Computed values

## Cu_3/hydroxylated α-Al2O3(0001) with 15.3 μ-OH per nm², lowest-lying isomer found, unreacted with the support
GGA-PBEsol results
remark: the same calculation in r2SCAN+rVV10 missed its lab check
per-atom dissociation energy of the supported cluster into isolated adatoms: 1.03 eV
formation energy per atom relative to the bulk metal: 2.11 eV
cohesive energy per atom of the adsorbed cluster, including its bonding to the surface, vs. free atoms (positive = bound): 1.97 eV

## a 2-atom Sn cluster on monolayer MoS2, lowest form found, unreacted with the surface
GGA-PBEsol results
remark: the same calculation in r2SCAN+rVV10 missed its lab check
per-atom dissociation energy of the supported cluster into isolated adatoms: 0.93 eV
adatom detachment energy (one atom, final state an isolated adatom): 1.85 eV

## a 5-atom Au cluster on θ-TaN(0001), with a full layer of NH in the places of the next N, lowest form found, unreacted with the surface
GGA-PBEsol results
remark: the same calculation in r2SCAN+rVV10 missed its lab check; a larger cell may hold a lower, longer shape; an idealized termination
per-atom dissociation energy of the supported cluster into isolated adatoms: 0.93 eV
adatom detachment energy (one atom, final state an isolated adatom): 1.19 eV
formation energy per atom relative to the bulk metal: 1.45 eV
cohesive energy per atom of the adsorbed cluster, including its bonding to the surface, vs. free atoms (positive = bound): 2.28 eV
fragmentation energy, N → 3 + 2 atoms, both fragments adsorbed: 1.24 eV

## a 5-atom Cu cluster on Si(100)-(2×1), with one NH2 and one H on each dimer, and every NH2 on the same side of the row, lowest form found, unreacted with the surface
GGA-PBEsol results
remark: the same calculation in r2SCAN+rVV10 missed its lab check; an atom lies within the surface; may include a change of the surface itself; includes the cost of raising sunken adatoms to the surface; rests on an intact structure that is metastable against reacting with the surface
per-atom dissociation energy of the supported cluster into isolated adatoms: 0.52 eV
adatom detachment energy (one atom, final state an isolated adatom): 0.74 eV

## Cu ad-cluster of 2 atoms on Cu(111), lowest-lying isomer found, unreacted with the support
r2SCAN+rVV10 results
remark: this method missed its lab check
per-atom dissociation energy of the supported cluster into isolated adatoms: 0.12 eV
adatom detachment energy (one atom, final state an isolated adatom): 0.23 eV
formation energy per atom relative to the bulk metal: 0.83 eV
cohesive energy per atom of the adsorbed cluster, including its bonding to the surface, vs. free atoms (positive = bound): 3.30 eV

## Fe_2 cluster adsorbed on Ru(0001), lowest-lying isomer found, unreacted with the support
RPBE results
remark: the same calculation in r2SCAN+rVV10 missed its lab check; its magnetic state differs between methods
per-atom dissociation energy of the supported cluster into isolated adatoms: 0.03 eV
adatom detachment energy (one atom, final state an isolated adatom): 0.07 eV
formation energy per atom relative to the bulk metal: 0.50 eV
cohesive energy per atom of the adsorbed cluster, including its bonding to the surface, vs. free atoms (positive = bound): 3.77 eV

## Ir_6 cluster adsorbed on Ta(110), lowest-lying isomer found, unreacted with the support
GGA-PBEsol results
remark: the same calculation in r2SCAN+rVV10 missed its lab check
per-atom dissociation energy of the supported cluster into isolated adatoms: -0.05 eV
adatom detachment energy (one atom, final state an isolated adatom): 0.00 eV
formation energy per atom relative to the bulk metal: -0.53 eV
cohesive energy per atom of the adsorbed cluster, including its bonding to the surface, vs. free atoms (positive = bound): 8.90 eV
fragmentation energy, N → 4 + 2 atoms, both fragments adsorbed: 0.25 eV
fragmentation energy, N → 3 + 3 atoms, both fragments adsorbed: 0.28 eV

## Sb_5/m-HfO2(-111) (clean surface), lowest-lying isomer found, unreacted with the support
r2SCAN+rVV10 results
remark: this method missed its lab check
per-atom dissociation energy of the supported cluster into isolated adatoms: 1.19 eV
adatom detachment energy (one atom, final state an isolated adatom): 0.79 eV
cohesive energy per atom of the adsorbed cluster, including its bonding to the surface, vs. free atoms (positive = bound): 2.41 eV
fragmentation energy, N → 3 + 2 atoms, both fragments adsorbed: 0.49 eV

## a 5-atom Mo cluster on TiN(111), with a full layer of F in the places of the next N, lowest form found, unreacted with the surface
r2SCAN+rVV10 results
remark: this method missed its lab check; rests on an intact structure that is metastable against reacting with the surface; an idealized termination
per-atom dissociation energy of the supported cluster into isolated adatoms: 2.36 eV
formation energy per atom relative to the bulk metal: 3.42 eV
cohesive energy per atom of the adsorbed cluster, including its bonding to the surface, vs. free atoms (positive = bound): 2.56 eV
fragmentation energy, N → 3 + 2 atoms, both fragments adsorbed: 4.39 eV

## a 5-atom Ni cluster on α-cristobalite SiO2(101) with 4.9 single silanols per nm², lowest form found, unreacted with the surface
r2SCAN+rVV10 results
remark: this method missed its lab check; rests on an intact structure that is metastable against reacting with the surface
per-atom dissociation energy of the supported cluster into isolated adatoms: 1.41 eV
formation energy per atom relative to the bulk metal: 2.25 eV
cohesive energy per atom of the adsorbed cluster, including its bonding to the surface, vs. free atoms (positive = bound): 2.60 eV
fragmentation energy, N → 3 + 2 atoms, both fragments adsorbed: 2.84 eV

## a 3-atom Al cluster on monolayer h-BN, lowest form found, unreacted with the surface
GGA-PBEsol results
remark: the same calculation in r2SCAN+rVV10 missed its lab check
per-atom dissociation energy of the supported cluster into isolated adatoms: 1.21 eV
adatom detachment energy (one atom, final state an isolated adatom): 2.11 eV
formation energy per atom relative to the bulk metal: 2.24 eV
cohesive energy per atom of the adsorbed cluster, including its bonding to the surface, vs. free atoms (positive = bound): 1.57 eV

## Au_6/ZnO(10-10) (wurtzite, bare surface), lowest-lying isomer found, unreacted with the support
HSE06+D3(BJ)//r2SCAN+rVV10 results
remark: the same calculation in r2SCAN+rVV10 missed its lab check; a larger cell may hold a lower, longer shape
per-atom dissociation energy of the supported cluster into isolated adatoms: 1.15 eV
cohesive energy per atom of the adsorbed cluster, including its bonding to the surface, vs. free atoms (positive = bound): 2.56 eV
fragmentation energy, N → 4 + 2 atoms, both fragments adsorbed: 0.88 eV

## a 2-atom Al cluster on bare ZrN(100), lowest form found, unreacted with the surface
RPBE results
remark: the same calculation in r2SCAN+rVV10 missed its lab check
per-atom dissociation energy of the supported cluster into isolated adatoms: 0.25 eV
adatom detachment energy (one atom, final state an isolated adatom): 0.49 eV
formation energy per atom relative to the bulk metal: 0.22 eV
cohesive energy per atom of the adsorbed cluster, including its bonding to the surface, vs. free atoms (positive = bound): 2.94 eV